Relaxed structures from a DFT study of a Ga vacancy near the interface of Si3N4 on the polar faces of Al0.25Ga0.75N

They can include metastable forms and reference structures, such as a clean host or a free molecule. Learned potentials proposed many of the starting structures, and made any amorphous part.

A periodic cell (Al20Ga54H21N146Si50, charge +3), relaxed in r2SCAN:
291
Lattice="11.4786 0 0 -0.4415 11.4701 0 -0.3003 -0.2072 23.7841" pbc="T T T"
H 7.229 10.386 0.017
N 10.181 1.219 0.475
N 0.013 6.651 0.514
N 9.164 4.418 0.67
N 6.082 5.038 0.75
N 6.967 2.016 0.827
N 3.823 2.736 0.824
N 0.721 3.534 0.821
N 2.12 8.952 0.813
N 10.554 9.711 0.811
N 4.292 11.115 0.791
N 8.28 7.392 0.904
N 5.229 8.092 0.87
N 1.642 0.457 0.984
N 7.449 10.459 1.001
Ga 8.734 2.514 1.229
N 3.069 5.833 1.27
Ga 1.7 7.146 1.294
Ga 10.109 7.891 1.298
Al 9.232 10.996 1.295
Ga 6.518 0.306 1.426
Al 0.375 1.695 1.355
Ga 5.661 3.217 1.407
Ga 2.513 4.008 1.422
Ga 10.928 4.89 1.381
Ga 7.838 5.587 1.422
Al 4.837 6.32 1.371
Al 0.822 10.23 1.408
Ga 3.363 0.93 1.463
Ga 6.981 8.671 1.518
Ga 3.893 9.375 1.491
Al 3.03 5.866 3.222
N 9.209 10.957 3.223
N 0.336 1.781 3.264
N 8.772 2.536 3.255
N 10.949 4.876 3.29
N 4.85 6.371 3.34
N 10.082 7.871 3.273
N 0.847 10.11 3.326
N 6.506 0.23 3.382
N 5.615 3.35 3.401
N 2.536 4.079 3.404
N 7.814 5.565 3.354
N 1.698 7.17 3.365
N 6.928 8.641 3.437
N 3.878 9.358 3.427
N 3.481 1.039 3.454
Ga 1.66 0.489 3.901
Ga 10.084 1.262 3.933
Ga 6.982 2.037 3.907
Ga 9.198 4.302 3.933
Al 6.084 5.083 3.945
Ga -0.064 6.626 3.95
Ga 8.313 7.365 3.937
Ga 10.527 9.675 3.906
Ga 7.443 10.461 3.947
Ga 3.844 2.858 4.05
Ga 0.772 3.544 4.015
Al 5.2 8.111 3.981
Al 2.119 8.895 3.977
Ga 4.326 11.191 4.041
N 6.121 5.046 5.846
N 1.688 0.491 5.895
N 10.075 1.21 5.889
N 6.97 1.964 5.898
N 0.665 3.529 5.884
N 9.232 4.312 5.894
N -0.082 6.573 5.917
N 8.301 7.376 5.891
N 5.157 8.133 5.879
N 2.145 8.88 5.893
N 10.521 9.661 5.872
N 7.399 10.469 5.911
N 4.342 11.161 6.004
N 3.803 2.909 6.152
Al 6.536 0.221 6.54
Ga 0.375 1.798 6.517
Ga 8.78 2.499 6.498
Al 10.997 4.775 6.491
Ga 7.929 5.569 6.492
Ga 10.047 7.905 6.524
Ga 6.993 8.688 6.505
Al 3.873 9.386 6.538
Ga 9.193 10.927 6.537
Ga 3.408 0.947 6.628
Ga 5.776 3.28 6.587
Ga 5.099 6.405 6.619
Al 1.427 7.348 6.58
Ga 0.781 10.216 6.555
N 3.198 3.996 6.802
N 3.024 3.936 8.08
N 6.547 0.196 8.442
N 8.787 2.486 8.446
N 10.996 4.784 8.406
N 7.832 5.551 8.425
N 1.731 7.063 8.352
N 6.947 8.614 8.441
N 3.926 9.3 8.414
N 0.436 1.67 8.516
N 5.708 3.257 8.511
N 4.865 6.309 8.482
N 10.113 7.894 8.463
N 0.847 10.166 8.522
N 9.216 10.887 8.489
N 3.435 0.934 8.56
Ga 9.176 4.296 9.041
Ga 3.05 5.814 9.016
Ga 8.319 7.354 9.033
Ga 10.078 1.189 9.121
Ga 7.041 1.953 9.125
Al 4.027 2.617 9.117
Al 6.15 5 9.103
Ga -0.063 6.579 9.055
Al 5.239 8.108 9.069
Ga 2.17 8.865 9.148
Ga 7.438 10.393 9.107
Ga 4.34 11.088 9.101
Al 1.722 0.42 9.203
Ga 0.593 3.423 9.189
Ga 10.558 9.676 9.216
N 2.969 5.785 10.947
N -0.009 6.623 10.95
N 8.35 7.363 10.927
N 5.213 8.067 10.928
N 3.915 2.742 10.975
N 9.204 4.296 10.951
N 6.141 4.979 10.964
N 4.274 11.022 11.024
N 1.686 0.418 11.101
N 10.078 1.273 11.056
N 7.054 1.96 11.076
N 0.826 3.473 11.103
N 2.192 8.774 11.083
N 7.437 10.392 11.056
N 10.563 9.736 11.216
Ga 6.475 0.147 11.623
Al 8.8 2.56 11.603
Ga 10.961 4.863 11.563
Ga 7.872 5.609 11.616
Ga 4.787 6.25 11.562
Ga 10.1 7.889 11.625
Ga 6.993 8.579 11.588
Al 3.938 9.248 11.648
Ga 3.471 0.933 11.732
Al 0.358 1.66 11.674
Ga 5.686 3.204 11.666
Al 1.681 7.037 11.676
Ga 2.625 4.024 11.779
Ga 9.131 11.005 11.8
Ga 0.945 10.081 11.908
H 0.242 1.512 13.245
H 3.65 1.115 13.286
N 6.1 0.01 13.441
N 8.954 2.934 13.395
N 4.989 6.103 13.446
N 10.801 5.182 13.464
N 8.079 5.755 13.513
N 1.407 7.127 13.536
N 9.999 7.798 13.502
N 6.984 8.261 13.456
N 2.953 4.258 13.637
N 4.063 8.685 13.565
N 5.584 3.13 13.727
N 9.036 -0.022 13.808
N 1.57 9.808 13.814
H 6.555 3.391 13.947
H -0.014 4.512 13.9
Si 9.151 4.551 13.961
Si 8.401 7.404 14.028
H 4.263 9.614 13.975
Si -0.202 6.827 14.129
Si 5.491 7.606 14.056
Si 4.554 4.644 14.216
H 0.45 2.635 14.313
Si 2.387 8.322 14.327
H 9.336 10.958 14.374
Si 5.637 1.339 14.49
Si 6.97 11.17 14.501
Si 8.857 1.712 14.583
N 0.554 3.386 15.004
Si 2.176 3.89 15.12
Si 0.898 10.592 15.113
N 7.284 1.375 15.163
N 1.532 0.795 15.369
N 10.673 10.638 15.53
N 9.208 4.306 15.622
N 3.38 2.733 15.697
N 8.468 7.849 15.722
N 4.668 0.462 15.776
N 10.111 1.827 15.775
N 5.692 7.642 15.76
N 6.592 10.164 15.795
N 4.71 4.832 15.939
N -0.376 6.783 15.871
Si 10.627 3.447 16.047
N 2.809 8.034 16.007
Si -0.089 0.795 16.145
Si 3.027 1.173 16.142
H 9.039 5.093 16.234
N 1.955 5.25 16.235
Si 7.038 8.577 16.309
N 1.286 10.01 16.746
Si 4.542 3.341 16.843
Si 9.811 7.576 16.758
Si 4.373 7.921 16.754
Si 5.272 10.854 16.79
H 6.443 2.078 16.948
Si 0.508 5.743 17.011
Si 3.443 5.392 17.052
Si -0.365 10.185 17.154
N 4.244 9.567 17.386
N 11.088 4.203 17.481
Si 2.51 9.16 17.459
N 5.7 2.367 17.59
H 6.812 6.035 17.693
N 2.591 1.351 17.786
N 10.301 8.906 17.799
N -0.14 0.303 17.865
N 9.402 6.422 17.944
N 6.851 0.113 18.038
N 4.054 6.696 17.955
N 7.079 8.759 18.018
N 3.49 4.002 18.051
H 2.031 0.613 18.188
N 0.611 6.741 18.445
H 8.752 2.137 18.495
Si 7.928 5.986 18.651
Si 7.37 10.353 18.745
Si 2.663 2.731 18.789
Si 10.067 3.88 18.919
Si 5.917 1.268 19.015
N 9.646 2.2 18.979
N 8.358 4.422 19.202
Si 10.569 6.508 19.227
N 2.108 8.849 19.195
Si 10.358 0.675 19.272
N 8.976 10.663 19.365
Si 10.109 9.291 19.501
Si 6.494 8.118 19.578
Si 4.272 6.276 19.678
N 4.975 -0.07 19.82
N 1.292 3.026 19.825
Si 1.609 7.267 19.791
N 10.933 4.978 19.946
N 3.798 2.304 19.984
N 5.424 4.902 20.028
N 2.565 5.857 20.138
N 7.492 6.856 20.105
N 4.886 7.919 20.136
N 6.392 2.47 20.24
N 9.898 7.765 20.176
N 6.633 9.748 20.185
Si 7.106 4.037 20.284
N 2.137 0.316 20.367
Si 1.711 10.062 20.44
Si 1.134 4.656 20.465
N -0.032 9.883 20.464
Si 3.768 0.742 20.646
Si 4.887 3.369 20.605
Si 4.775 9.729 20.666
Si 1.121 1.592 20.902
N 10.981 0.934 20.999
H -0.394 10.696 20.978
Si 8.685 7.373 21.317
N 0.706 7.373 21.417
H 0.169 8.242 21.372
N 3.128 9.873 21.549
Si 7.257 10.085 21.778
N 8.359 0.28 22.011
N 7.34 4.316 22.03
N 0.786 4.838 22.194
N 9.535 6.026 22.211
N 8.201 8.738 22.195
H 7.542 0.846 22.265
N 4.068 0.947 22.331
N 4.491 3.658 22.268
N 5.524 10.142 22.282
Si 9.796 1.259 22.35
N 1.654 2.294 22.399
N 10.096 3.041 22.369
H 5.457 6.15 22.4
Si -0.182 6.244 22.461
Si 8.948 4.408 22.671
Si 5.766 4.75 22.764
Si 4.041 10.836 22.808
Si 3.411 2.413 22.875
Si 0.35 3.351 22.872
H 4.974 8.002 23.636
H 1.902 8.766 23.573
H 10.206 9.484 23.569
H 7.923 7.36 23.675

A periodic cell (Al20Ga54H21N146Si50, net moment 1 μB), relaxed in r2SCAN:
291
Lattice="11.4786 0 0 -0.4415 11.4701 0 -0.3003 -0.2072 23.7841" pbc="T T T"
H 7.268 10.34 0.017
N 10.197 1.208 0.473
N 0.038 6.639 0.528
N 9.176 4.413 0.677
N 6.991 1.989 0.783
N 3.831 2.723 0.832
N 0.75 3.529 0.835
N 6.095 5.032 0.758
N 2.127 8.915 0.822
N 10.561 9.689 0.814
N 4.305 11.089 0.776
N 1.636 0.426 0.932
N 8.303 7.378 0.913
N 5.246 8.057 0.89
N 3.1 5.814 0.982
N 7.467 10.435 1.002
Ga 8.743 2.505 1.246
Ga 1.78 7.07 1.348
Ga 10.138 7.866 1.326
Al 9.249 10.978 1.311
Ga 6.535 0.288 1.427
Ga 3.358 0.9 1.434
Al 0.404 1.686 1.352
Ga 5.689 3.197 1.395
Ga 10.952 4.88 1.397
Ga 7.839 5.578 1.442
Al 4.779 6.283 1.427
Al 0.838 10.198 1.405
Ga 2.573 4.096 1.452
Ga 6.988 8.643 1.534
Ga 3.902 9.339 1.49
N 9.227 10.946 3.229
N 0.363 1.761 3.262
N 8.793 2.523 3.254
N 10.97 4.855 3.304
N 4.85 6.344 3.34
N 1.72 7.136 3.336
N 10.1 7.851 3.286
N 0.858 10.087 3.315
N 6.524 0.216 3.373
N 3.486 0.964 3.378
N 5.66 3.33 3.351
N 2.577 4.069 3.411
N 7.831 5.552 3.365
N 6.95 8.624 3.443
N 3.895 9.326 3.415
Al 3.05 5.858 3.823
Ga 1.681 0.454 3.919
Ga 10.105 1.251 3.944
Ga 6.997 2.024 3.934
Ga 10.545 9.657 3.925
Ga 3.89 2.773 3.987
Ga 0.816 3.525 3.986
Ga 9.212 4.294 3.954
Al 6.092 5.064 3.964
Ga -0.034 6.615 3.982
Ga 8.331 7.35 3.97
Al 5.221 8.087 4.005
Al 2.131 8.866 3.987
Ga 7.456 10.444 3.966
Ga 4.339 11.153 4.034
N 3.066 6.114 5.727
N 1.69 0.452 5.893
N 10.095 1.216 5.896
N 7.002 1.96 5.905
N 4.042 2.603 5.886
N 0.615 3.492 5.878
N 9.245 4.311 5.905
N 6.111 5.045 5.852
N -0.039 6.566 5.937
N 8.332 7.365 5.909
N 5.2 8.135 5.886
N 2.154 8.866 5.892
N 10.53 9.651 5.878
N 7.419 10.458 5.919
N 4.371 11.113 5.985
Al 6.545 0.216 6.532
Ga 8.779 2.502 6.513
Al 10.985 4.815 6.538
Ga 7.875 5.564 6.5
Ga 4.81 6.32 6.529
Al 1.677 7.129 6.507
Ga 10.104 7.878 6.532
Ga 6.981 8.651 6.505
Al 3.891 9.357 6.523
Ga 9.206 10.916 6.544
Ga 3.436 0.933 6.585
Ga 0.398 1.737 6.571
Ga 5.695 3.275 6.558
Ga 0.817 10.151 6.555
N 6.535 0.211 8.437
N 10.982 4.794 8.429
N 7.821 5.553 8.435
N 1.717 7.096 8.382
N 6.943 8.622 8.449
N 3.919 9.318 8.413
N 3.421 0.98 8.536
N 0.413 1.686 8.537
N 8.762 2.499 8.457
N 5.642 3.279 8.503
N 4.829 6.311 8.475
N 10.103 7.908 8.475
N 0.842 10.187 8.528
N 9.208 10.908 8.496
N 2.611 3.989 8.657
Ga 9.194 4.309 9.035
Ga -0.046 6.598 9.038
Ga 8.312 7.357 9.019
Al 5.221 8.086 9.032
Ga 10.086 1.229 9.114
Ga 6.989 1.99 9.098
Al 3.912 2.73 9.1
Ga 0.828 3.507 9.118
Al 6.106 5.028 9.062
Ga 3.016 5.81 9.066
Ga 2.151 8.856 9.119
Ga 7.426 10.404 9.087
Ga 4.312 11.121 9.071
Al 1.715 0.448 9.183
Ga 10.555 9.689 9.195
N 8.341 7.377 10.927
N 5.209 8.081 10.917
N 3.912 2.747 11.012
N 9.189 4.31 10.957
N 6.127 4.997 10.952
N 2.964 5.841 11.033
N -0.02 6.639 10.956
N 7.429 10.405 11.048
N 4.264 11.039 11.011
N 1.687 0.448 11.107
N 10.066 1.289 11.059
N 7.042 1.974 11.069
N 0.806 3.486 11.144
N 2.177 8.802 11.084
N 10.556 9.75 11.213
Ga 10.964 4.86 11.531
Ga 6.465 0.161 11.594
Al 8.787 2.575 11.585
Ga 5.673 3.223 11.637
Ga 7.858 5.617 11.589
Ga 4.779 6.267 11.558
Ga 10.095 7.897 11.607
Ga 6.981 8.592 11.566
Al 3.927 9.26 11.611
Ga 3.478 0.958 11.719
Al 0.347 1.701 11.663
Al 1.668 7.065 11.678
Ga 2.601 4.049 11.769
Ga 9.128 11.021 11.762
Ga 0.94 10.111 11.875
H 0.217 1.495 13.24
H 3.733 1.118 13.299
N 6.091 0.003 13.425
N 8.94 2.943 13.391
N 10.788 5.2 13.457
N 8.07 5.769 13.504
N 5.002 6.108 13.455
N 9.989 7.817 13.5
N 6.976 8.28 13.453
N 1.391 7.149 13.55
N 4.055 8.69 13.559
N 5.575 3.14 13.73
N 2.949 4.271 13.651
N 9.019 -0.007 13.807
N 1.571 9.828 13.819
H -0.02 4.533 13.874
Si 9.144 4.564 13.94
H 6.546 3.392 13.951
Si 8.392 7.414 14.01
Si 5.486 7.616 14.046
H 4.258 9.626 13.952
Si -0.217 6.84 14.118
Si 4.55 4.653 14.21
H 0.439 2.647 14.294
Si 2.38 8.341 14.319
Si 5.598 1.339 14.447
H 9.319 10.969 14.358
Si 6.954 11.181 14.488
Si 8.835 1.719 14.57
N 0.548 3.385 15.003
N 7.255 1.382 15.146
Si 2.17 3.897 15.115
Si 0.892 10.602 15.111
N 1.522 0.804 15.377
N 10.667 10.647 15.535
N 9.199 4.319 15.608
N 3.367 2.737 15.707
N 8.461 7.857 15.717
N 4.654 0.461 15.772
N 10.091 1.835 15.773
N 5.685 7.653 15.757
N 6.585 10.175 15.791
N 4.705 4.836 15.943
N -0.386 6.793 15.871
Si 10.614 3.456 16.029
N 2.803 8.045 16.009
Si -0.104 0.807 16.137
Si 3.019 1.177 16.144
H 9.041 5.113 16.214
N 1.947 5.252 16.243
Si 7.032 8.587 16.298
Si 4.536 3.345 16.838
Si 9.803 7.585 16.751
Si 4.367 7.928 16.75
N 1.281 10.022 16.753
Si 5.265 10.863 16.78
H 6.422 2.067 16.924
Si 0.498 5.751 17.005
Si 3.439 5.394 17.051
Si -0.369 10.198 17.155
N 4.241 9.575 17.389
N 11.073 4.208 17.47
Si 2.506 9.165 17.454
N 5.695 2.367 17.581
H 6.809 6.045 17.692
N 2.591 1.352 17.792
N 10.297 8.916 17.797
N -0.148 0.316 17.864
N 9.397 6.434 17.943
N 6.852 0.121 18.033
N 4.051 6.701 17.953
N 7.081 8.767 18.011
N 3.489 4.005 18.053
H 2.029 0.617 18.195
N 0.605 6.746 18.443
H 8.752 2.137 18.489
Si 7.926 5.992 18.649
Si 7.369 10.36 18.738
Si 2.666 2.734 18.792
Si 10.061 3.886 18.908
Si 5.916 1.278 19.009
N 9.64 2.205 18.981
N 8.353 4.428 19.195
Si 10.566 6.512 19.226
N 2.105 8.85 19.192
Si 10.359 0.684 19.279
N 8.975 10.671 19.365
Si 10.108 9.296 19.499
Si 6.498 8.125 19.575
Si 4.271 6.278 19.675
N 4.976 -0.06 19.811
N 1.29 3.028 19.822
Si 1.604 7.268 19.794
N 10.927 4.978 19.934
N 3.802 2.308 19.984
N 5.424 4.905 20.017
N 2.563 5.86 20.131
N 7.496 6.862 20.102
N 4.89 7.924 20.127
N 6.395 2.478 20.231
N 9.899 7.771 20.173
N 6.636 9.755 20.176
Si 7.109 4.044 20.292
N 2.139 0.32 20.367
Si 1.715 10.065 20.437
Si 1.123 4.655 20.468
N -0.03 9.889 20.456
Si 4.891 3.374 20.61
Si 3.771 0.746 20.651
Si 4.779 9.739 20.659
Si 1.123 1.598 20.909
N 10.984 0.937 20.999
H -0.39 10.704 20.971
Si 8.692 7.374 21.323
N 0.704 7.371 21.414
H 0.165 8.236 21.373
N 3.136 9.88 21.533
Si 7.26 10.095 21.774
N 8.366 0.285 22.016
N 7.348 4.321 22.031
N 0.775 4.834 22.183
N 9.544 6.03 22.213
N 8.205 8.748 22.177
N 4.071 0.947 22.331
N 4.506 3.653 22.267
N 5.529 10.151 22.264
H 7.561 0.83 22.351
Si 9.805 1.26 22.375
N 1.666 2.301 22.394
N 10.108 3.04 22.377
H 5.474 6.144 22.388
Si -0.167 6.246 22.495
Si 8.957 4.407 22.686
Si 5.768 4.754 22.79
Si 4.049 10.834 22.811
Si 3.421 2.418 22.895
Si 0.368 3.354 22.895
H 1.907 8.701 23.584
H 10.206 9.459 23.574
H 7.945 7.329 23.686
H 4.979 7.925 23.655

A periodic cell (Al20Ga54H21N146Si50, charge +4, net moment 1 μB), relaxed in r2SCAN:
291
Lattice="11.4786 0 0 -0.4415 11.4701 0 -0.3003 -0.2072 23.7841" pbc="T T T"
H 7.226 10.382 0.019
N 10.18 1.22 0.472
N 0.013 6.652 0.513
N 9.163 4.419 0.67
N 6.964 2.016 0.823
N 3.822 2.737 0.825
N 0.721 3.535 0.821
N 6.081 5.039 0.755
N 2.119 8.953 0.814
N 10.554 9.712 0.812
N 4.29 11.118 0.79
N 8.279 7.392 0.907
N 5.229 8.092 0.872
N 1.641 0.459 0.98
N 7.447 10.458 1.002
Ga 8.73 2.514 1.234
N 3.068 5.833 1.272
Ga 1.7 7.147 1.299
Ga 10.108 7.892 1.302
Al 9.231 10.995 1.297
Ga 6.518 0.307 1.43
Al 0.374 1.695 1.357
Ga 5.66 3.215 1.415
Ga 2.512 4.009 1.427
Ga 10.928 4.889 1.384
Ga 7.837 5.588 1.428
Al 4.835 6.322 1.378
Al 0.821 10.232 1.41
Ga 3.36 0.931 1.468
Ga 6.98 8.67 1.523
Ga 3.893 9.376 1.493
Al 3.029 5.866 3.225
N 9.207 10.956 3.223
N 0.335 1.78 3.265
N 8.769 2.534 3.256
N 10.948 4.874 3.292
N 4.848 6.37 3.344
N 10.081 7.87 3.275
N 0.846 10.11 3.327
N 6.504 0.23 3.385
N 5.613 3.348 3.406
N 2.535 4.078 3.408
N 7.812 5.563 3.359
N 1.696 7.169 3.366
N 6.927 8.639 3.441
N 3.877 9.357 3.429
N 3.479 1.038 3.457
Ga 1.658 0.488 3.904
Ga 10.082 1.26 3.933
Ga 6.98 2.035 3.912
Ga 9.197 4.3 3.935
Al 6.081 5.082 3.949
Ga 8.312 7.364 3.939
Ga 10.526 9.674 3.906
Ga 7.442 10.46 3.949
Ga 0.771 3.542 4.016
Ga -0.065 6.624 3.951
Al 5.199 8.11 3.983
Al 2.118 8.894 3.978
Ga 4.325 11.19 4.043
Ga 3.84 2.857 4.053
N 1.687 0.487 5.897
N 10.074 1.208 5.889
N 6.964 1.962 5.903
N 0.668 3.526 5.888
N 9.231 4.308 5.897
N 6.117 5.042 5.851
N -0.082 6.569 5.919
N 8.299 7.372 5.894
N 5.156 8.13 5.883
N 2.144 8.875 5.896
N 10.52 9.658 5.873
N 7.398 10.466 5.913
N 4.34 11.158 6.007
N 3.787 2.909 6.167
Al 6.534 0.217 6.54
Ga 0.374 1.792 6.517
Ga 8.777 2.496 6.498
Al 10.996 4.773 6.491
Ga 7.928 5.565 6.492
Ga 10.047 7.901 6.521
Ga 6.992 8.684 6.503
Al 3.872 9.383 6.538
Ga 9.193 10.924 6.535
Ga 3.406 0.939 6.632
Ga 5.77 3.279 6.591
Ga 5.097 6.402 6.621
Al 1.428 7.341 6.58
Ga 0.781 10.211 6.553
N 3.172 3.983 6.813
N 2.995 3.92 8.101
N 6.546 0.19 8.444
N 8.787 2.48 8.448
N 10.999 4.779 8.408
N 7.831 5.544 8.427
N 1.732 7.055 8.356
N 6.946 8.607 8.442
N 3.925 9.294 8.416
N 0.438 1.665 8.518
N 5.703 3.251 8.518
N 4.86 6.3 8.488
N 10.112 7.889 8.463
N 0.847 10.16 8.523
N 9.218 10.884 8.489
N 3.435 0.926 8.567
Ga 9.179 4.29 9.036
Ga 3.046 5.8 9.016
Ga 8.318 7.348 9.028
Ga 10.082 1.187 9.117
Ga 7.041 1.947 9.119
Al 4.022 2.61 9.117
Al 6.149 4.994 9.101
Ga -0.065 6.575 9.051
Al 5.237 8.101 9.066
Ga 2.169 8.858 9.144
Ga 7.441 10.387 9.099
Ga 4.34 11.08 9.098
Al 1.721 0.412 9.202
Ga 0.619 3.424 9.171
Ga 10.557 9.67 9.207
N 9.203 4.29 10.95
N -0.011 6.619 10.949
N 8.349 7.357 10.925
N 5.212 8.057 10.93
N 3.918 2.732 10.985
N 6.141 4.973 10.969
N 2.968 5.771 10.962
N 4.275 11.013 11.025
N 1.688 0.412 11.107
N 10.081 1.268 11.057
N 7.055 1.951 11.077
N 0.832 3.471 11.1
N 2.191 8.764 11.083
N 7.441 10.383 11.051
N 10.563 9.729 11.211
Ga 6.48 0.135 11.609
Al 8.802 2.554 11.598
Ga 10.959 4.858 11.552
Ga 7.876 5.605 11.608
Ga 4.789 6.244 11.555
Ga 10.098 7.884 11.617
Ga 6.993 8.573 11.58
Al 3.935 9.239 11.64
Ga 3.474 0.916 11.73
Al 0.36 1.66 11.669
Ga 5.693 3.196 11.651
Al 1.677 7.03 11.671
Ga 2.627 4.006 11.759
Ga 9.137 10.997 11.785
Ga 0.94 10.072 11.895
H 0.252 1.545 13.246
H 3.668 1.109 13.288
N 6.118 -0.005 13.433
N 8.948 2.93 13.394
N 10.787 5.182 13.457
N 8.065 5.753 13.513
N 4.973 6.098 13.451
N 1.413 7.099 13.543
N 9.995 7.796 13.498
N 6.978 8.259 13.453
N 4.058 8.678 13.564
N 5.594 3.12 13.748
N 2.984 4.204 13.675
N 9.05 -0.029 13.802
N 1.56 9.789 13.812
H 6.572 3.374 13.95
H -0.032 4.512 13.889
Si 9.139 4.548 13.957
Si 8.396 7.402 14.024
H 4.258 9.608 13.97
Si -0.212 6.822 14.126
Si 5.487 7.61 14.054
Si 4.598 4.638 14.23
H 0.45 2.659 14.307
Si 2.385 8.313 14.328
H 9.352 10.952 14.365
Si 5.676 1.323 14.469
Si 6.989 11.151 14.492
Si 8.868 1.702 14.572
N 0.54 3.406 15.008
Si 0.897 10.585 15.107
N 7.299 1.359 15.161
Si 2.133 3.942 15.154
N 1.543 0.795 15.357
N 10.675 10.646 15.528
N 9.192 4.309 15.621
N 8.465 7.849 15.719
N 4.674 0.501 15.759
N 10.116 1.832 15.77
N 3.318 2.789 15.768
N 5.689 7.64 15.759
N 6.59 10.161 15.793
N 4.731 4.834 15.949
N -0.382 6.788 15.869
N 2.809 8.033 16.011
Si -0.089 0.799 16.14
Si 3.037 1.162 16.119
Si 10.609 3.457 16.051
H 9.022 5.102 16.227
N 1.954 5.282 16.252
Si 7.037 8.574 16.311
N 1.286 10.015 16.741
Si 9.806 7.582 16.758
Si 4.375 7.937 16.752
Si 5.282 10.866 16.786
H 6.465 2.082 16.949
Si 4.587 3.366 16.87
Si 0.491 5.761 17.02
Si 3.449 5.418 17.056
Si -0.364 10.19 17.153
N 4.239 9.588 17.369
N 11.086 4.213 17.479
Si 2.507 9.167 17.459
N 5.72 2.369 17.59
H 6.814 6.036 17.691
N 2.601 1.355 17.77
N 10.299 8.913 17.796
N -0.124 0.313 17.863
N 9.402 6.43 17.947
N 6.853 0.119 18.034
N 3.495 4.002 18.039
N 4.067 6.708 17.957
N 7.075 8.761 18.018
H 1.928 0.67 18.098
N 0.604 6.753 18.447
H 8.752 2.141 18.495
Si 7.928 5.989 18.651
Si 7.372 10.356 18.744
Si 2.664 2.727 18.797
Si 10.066 3.886 18.92
Si 5.922 1.265 19.027
N 9.65 2.205 18.969
N 8.359 4.425 19.2
Si 10.565 6.515 19.236
N 2.111 8.854 19.19
Si 10.361 0.683 19.274
N 8.979 10.672 19.354
Si 10.108 9.298 19.499
Si 6.497 8.125 19.583
Si 4.276 6.29 19.687
N 4.98 -0.067 19.816
N 1.298 3.03 19.819
Si 1.606 7.274 19.791
N 10.935 4.981 19.944
N 3.818 2.302 19.963
N 5.418 4.901 20.008
N 2.566 5.859 20.123
N 7.492 6.857 20.106
N 4.887 7.928 20.139
N 6.398 2.474 20.24
N 9.891 7.774 20.178
N 6.636 9.754 20.184
N 2.139 0.327 20.344
Si 7.114 4.039 20.288
Si 1.713 10.07 20.43
Si 1.132 4.66 20.467
N -0.029 9.888 20.457
Si 3.77 0.741 20.643
Si 4.893 3.37 20.612
Si 4.777 9.736 20.67
Si 1.12 1.594 20.904
N 10.982 0.939 20.996
H -0.393 10.696 20.979
Si 8.683 7.377 21.326
N 0.703 7.373 21.408
H 0.173 8.246 21.37
N 3.127 9.888 21.539
Si 7.257 10.092 21.782
N 8.359 0.286 22.008
N 7.338 4.321 22.029
N 0.788 4.841 22.193
N 9.535 6.028 22.209
N 8.196 8.742 22.195
H 7.544 0.847 22.28
N 4.067 0.954 22.323
N 4.489 3.661 22.266
N 5.521 10.15 22.279
Si 9.795 1.262 22.358
N 1.655 2.299 22.393
N 10.097 3.044 22.366
H 5.454 6.145 22.394
Si -0.182 6.247 22.467
Si 8.948 4.41 22.675
Si 5.766 4.75 22.776
Si 4.04 10.844 22.811
Si 3.41 2.416 22.881
Si 0.349 3.354 22.874
H 4.974 8 23.639
H 1.9 8.766 23.576
H 10.207 9.485 23.57
H 7.919 7.356 23.679
